First-principles data

At the PET-OMAD-S (machine-learned potential) level, Ti2Ag2InGa (P-6m2) shows a lowest optical phonon at the zone centre (negative if imaginary) of 33.36 cm⁻¹. At the r²SCAN level, GaInZnTe$_{2}$S$_{2}$ (P1) shows a lowest optical phonon at the zone centre (negative if imaginary) of 68.26 cm⁻¹, a mean electronic relative permittivity of 7.327 and a long-wavelength refractive index (mean over directions) of 2.707. At the PBEsol level, CdK$_{2}$F$_{6}$ (Fm$\bar{3}$m) (in the Rb$_{2}$CdF$_{6}$ lattice) shows a lowest optical phonon at the zone centre (negative if imaginary) of -52.14 cm⁻¹. According to PET-OMat-S (machine-learned potential), ordered CdS$_{0.25}$Se$_{0.75}$ (R$\bar{3}$m) has a lowest optical phonon at the zone centre (negative if imaginary) of -36.31 cm⁻¹.